Simulation summary

shorted parallel-plate capacitor made of (0001)-oriented WZ AlN and (111)-oriented, hafnium-terminated HfN electrodes, film thickness 8 cation planes, misfit strain taken up by rock-salt HfN, sharp interfaces, no domain walls, P directed away from the interface at plane 1 by r2SCAN+rVV10 (remark: not checked against measurements) -> N(EF) in cation plane 7 0.0055 per eV per cation, N(EF) in cation plane 8 0.020 per eV per cation
4H-SiC(0001), with one OH on each top Si atom, ordered monolayer of the aminosilane C22H49NSi (O-H* + R-SiMe2(NMe2) → O-SiMe2R* + HNMe2, R = octadecyl), molecular coverage 2.04 nm⁻², 1 per periodic cell by rev-vdW-DF2 (remark: this kind of calculation missed its lab check; on the hexagonally stacked one of this polytype's two terraces; such changes were mostly too negative) -> change in work function after coating, taken as the vacuum-level step with band bending neglected -0.02 eV